crystal & space group & system & method & remark & substitutional energy [eV] \\
\hline
trigonal Sb$_{4}$AsTe$_{7}$ & P$\bar{3}$m1, No. 164 & P on the As site, sublattice concentration 1/4 & HSE06+D3(BJ) & - & 0.5 \\
monoclinic PbThRb$_{2}$S$_{4}$ & P2/m, No. 10 & Sn on the Pb site, sublattice concentration 1/4 & DFT (PBEsol) & - & 0.3 \\
Zr3Zn3N & Fd-3m & Ti substituting for Zr, 1 in 12 & r2SCAN+SOC & doubtful: it includes the strain energy of another functional's geometry & 0.3 \\
ordered ScOCl$_{0.5}$Br$_{0.5}$ & - & Te on the Br site in a sheet, sublattice concentration 1/4 & r2SCAN+D3(BJ) & doubtful: it includes the strain energy of another functional's geometry & 3.1 \\
cubic FeCo & Pm$\bar{3}$m, No. 221 & Be on the Fe site, sublattice concentration 1/16 & r2SCAN meta-GGA & doubtful: it includes the strain energy of another functional's geometry & 0.0 \\
L12 trinickel silicide & - & Na on the Si site, sublattice concentration 1/8 & MACE-MPA-0 (machine-learned potential) & - & 3.4 \\
Ti3Zn2Ga & C2/m & Al substituting for Ga, 1 in 6 & DFT-LDA & doubtful: it includes the strain energy of another functional's geometry & 0.3 \\
ilmenite-type LiNbO3 & R-3 & Fe substituting for Li, 1 in 8 & HSE06 hybrid DFT & doubtful: it includes the strain energy of another functional's geometry & 3.1 \\
2H-niobium disulfide & P6$_{3}$/mmc, No. 194 & Sr on the Nb site, sublattice concentration 1/8 & HSE06+D3(BJ) & - & 2.9 \\
ScPdAg & I4mm & Pt substituting for Pd, 1 in 9 & MACE-MPA-0 (machine-learned potential) & - & -0.4 \\
hexagonal ordered Hf$_{0.5}$Ti$_{0.5}$As$_{0.5}$P$_{0.5}$ & P$\bar{6}$m2, No. 187 & Na on the Hf site, sublattice concentration 1/8 & optB88-vdW & doubtful: it includes the strain energy of another functional's geometry & 2.2 \\
Zr2Ta2MoC5 & C2/m & P substituting for C (next to 6 Ta), 1 in 15 & MACE-MPA-0 (machine-learned potential) & - & 0.9 \\
trigonal Mg$_{2}$SiO$_{4}$ (magnesium orthosilicate) & P$\bar{3}$m1, No. 164 & Ga on the Si site, sublattice concentration 1/6 & optB86b-vdW & doubtful: it includes the strain energy of another functional's geometry & 5.4 \\
orthorhombic BiO$_{2}$ (bismuth dioxide) & Pnna, No. 52 & Ge on the Bi site (site 1 of 2), sublattice concentration 1/16 & r2SCAN meta-GGA & - & 0.8 \\
Co3PdNi4 & Pmm2 & Mn substituting for Co (next to 6 Co, 2 Ni and 4 Pd), 1 in 12 & DFT (PBEsol) & - & 0.0 \\
hexagonal GeSi$_{2}$ & P6$_{3}$/mmc, No. 194 & Sb on the Ge site, sublattice concentration 1/12 & PET-OMAD-S (machine-learned potential) & - & 0.8 \\
tetragonal Ni$_{12}$Ti & I4/mmm, No. 139 & Co on the Ni site (12-fold site), sublattice concentration 1/24 & DFT (PBEsol) & - & 0.1 \\
trigonal GaIr$_{3}$Sc$_{2}$ & P$\bar{3}$m1, No. 164 & In on the Ga site, sublattice concentration 1/6 & r2SCAN+SOC & doubtful: it includes the strain energy of another functional's geometry & 0.5 \\
cubic PtTi$_{3}$ & Pm$\bar{3}$n, No. 223 & Zn on the Ti site, sublattice concentration 1/24 & DFT (PBEsol) & - & 0.5 \\
monoclinic I (iodine) & C2, No. 5 & substitutional Te (site 3 of 4), sublattice concentration 1/24 & rVV10 & - & 0.7 \\
monoclinic SnPb$_{4}$STe$_{4}$ & Cm, No. 8 & Sb on the Te site (site 4 of 4), sublattice concentration 1/12 & r2SCAN+rVV10+SOC & - & 1.0 \\
triclinic Al$_{2}$Fe$_{3}$Si$_{3}$ & P$\bar{1}$, No. 2 & Ge on the Si site (6-fold site), sublattice concentration 1/12 & DFT (PBEsol) & - & 0.6 \\
tetragonal silver indium sulfide & - & Au on the In site, sublattice concentration 1/8 & HSE06 hybrid DFT & doubtful: it includes the strain energy of another functional's geometry & 3.8 \\
Sr2Cu4ZnSi3 & C222 & Ge substituting for Si (4-fold site), 1 in 9 & r2SCAN meta-GGA & - & -0.1 \\